Calculated properties

Ta3Nb2Ni [Cmmm] | SCAN+rVV10 | calculated electronic band gap 0.0 eV
RuMo4Ni [P3m1] | r2SCAN | mean density of states in a window of roughly ±0.2 eV centred on EF 0.894 states/eV per atom
SrP [P63/mmc], started as wurtzite | WC | calculated electronic band gap 0.0 eV
Hf2Pd3Ag [P4mm] | SevenNet-0 (machine-learned potential) | formation energy per atom -0.6 eV/atom
TiSiO4 (titanium orthosilicate) [Cmmm] | LDA | CBM effective mass 0.80 m0
YCuO3 [R-3c], (0001) plane strained biaxially by -0.8% | r2SCAN | unit-cell parameter a 5.373 angstrom | c lattice constant 12.62 angstrom | theoretical density 6.327 g/cm^3 | mean nearest-neighbour (NN) spacing 1.989 angstrom | minimum first-shell coordination distance d_min of O 1.928 angstrom | maximum first-shell bond length around oxygen 1.928 angstrom
IrPt2Cu3 [Pmmm] | PBEsol | lowest zone-center optical phonon frequency (negative if imaginary) 76.46 cm⁻¹
RhSnTe [P21/c] | sX-LDA | threshold energy for strong absorption (10 per micrometer) 0.897 eV | spectral reflectance at 589 nm 50.61 % | index of refraction n for 589 nm light 4.461 | 589 nm extinction coefficient 2.512 | index of refraction n for 193 nm light 1.246 | 193 nm extinction coefficient 2.147